[r2SCAN on HSE06 geometries] theta-Al2O3 (C2/m), vacancy of Al next to interstitial H, charge +1, spin 3/2, on the Al site with 4 O at a mean 1.77 Å, about Cs symmetry: total spin population on the Al atoms = -0.06 electrons, total spin population on the H atoms = 0.00 electrons, total spin population on the O atoms = 3.06 electrons
[DFT-HSE06] zinc-blende gallium(III) arsenide, complex of a Te dopant on an As site and Ga on the As site, charge 0, spin 1/2, about Cs symmetry, nucleus: Ga with 1 Ga at 2.39 Å, 2 As at 2.44 Å and 1 Te at 2.77 Å, 2.39 Å from the atom with the most spin (remark: the isotropic part lacks core polarization): principal value of A(⁶⁹Ga) closest to zero = 202 MHz, gallium-69 hyperfine parameter along the principal axis of second-strongest coupling = 211 MHz, principal value of A(⁶⁹Ga) with the greatest magnitude = 247 MHz
[rev-vdW-DF2] the reaction Al(CH3)2Cl* → Al(CH3)2* + Cl* on Al/Sc-terminated Al3Sc(111) precovered with 3.0 (Cp) per nm², 2.03 nm² cell (remark: this method missed its lab check on clean surfaces' barriers; the saddle has no imaginary mode on a rigid slab; the surface itself rearranges; may include a further rebuilding of the surface): apparent activation energy relative to the gas-phase reactant = -0.56 eV
[DFT-HSE06] oxygen interstitial near the heterointerface of an amorphous Al2O3 film on amorphous InGa3Zn2O8, 4.4 Å into the amorphous InGa3Zn2O8 from interface 1, bonded to 1 In + 2 O at charge +2, bonded to 1 Ga + 1 In + 1 Zn at charge -2, Fermi level at the VBM of amorphous InGa3Zn2O8, against O2 molecules (remark: one site in one model; its depth differs with its charge; not checked against measurements): formation energy of the defect with charge q = +2 = -1.40 eV, formation energy of the defect with charge q = +1 = -0.30 eV
[PBEsol ΔSCF on r2SCAN+rVV10 geometries] Ge(100)-(2×1):H with H–Ge–Ge–H dimers, Hf atom (bonded to 4 Cl and H) of intact adsorbed HfCl4, surface coverage 0.78 nm⁻² (remark: not checked against measurements; less sure, as electrons probably drifted into a level that the hole pulls down; less sure for a transition metal in a compound): Hf 4f7/2 BE shift from Hf with 4 bonded Cl neighbors in HfCl4 vapor = -2.04 eV
[DFT-PBEsol] N diffusion along the coincidence interface of Ir(111) with Si-terminated 3C-SiC(111), matched at 4:3 surface cells, rotated by 30°, SiC strained by 1.9% and 1.9% (remark: the same calculation in r2SCAN missed its lab check; an idealized interface): energy of the segregated solute minus that at its most stable site in bulk Ir = -1.74 eV
[DFT-r2SCAN] cassiterite (stannic oxide), vanadium diffusing interstitially, path: the lowest for long-range travel along one line, charge +4 (remark: the supercell may bias an open shell's anisotropy; not checked against measurements): migration energy Em at ΔV/V0 = -1.5% (hydrostatic) = 0.649 eV, migration energy Em at ΔV/V0 = +1.5% (hydrostatic) = 0.526 eV, migration energy at -2% biaxial strain in the (001) plane = 0.708 eV, migration energy at +2% biaxial strain in the (001) plane = 0.455 eV, diffusion barrier for the most favourable orientation under uniaxial [100] loading, strain -1% = 0.676 eV, diffusion barrier for the most favourable orientation under uniaxial [100] loading, strain +1% = 0.650 eV
[G0W0@ωB97X-D3(BJ)//ωB97X-D3(BJ)] gaseous PbH2, name: lead dihydride (remark: not checked against measurements): electron binding energy of occupied level 2, numbered downward from the highest with degenerate levels taken together = 10.4 eV, electron binding energy of occupied level 3, numbered downward from the highest with degenerate levels taken together = 16.6 eV